[Boltzmann equation in r2SCAN] zinc blende BeSe: r2SCAN BTE coherent share of κ_lat at 300 K = 0.00 %, κL anisotropy (max/min) at 300 K from the r²SCAN phonon BTE = 1.00, smallest principal value of the lattice thermal conductivity tensor at 300 K from the Boltzmann transport equation with r²SCAN = 100.19 W m⁻¹ K⁻¹, mean ratio of phonon line width to phonon frequency at 300 K (DFT-BTE, r2SCAN) = 0.20 %, directionally averaged lattice contribution to the thermal conductivity at 300 K (DFT, r2SCAN) = 100.2 W m⁻¹ K⁻¹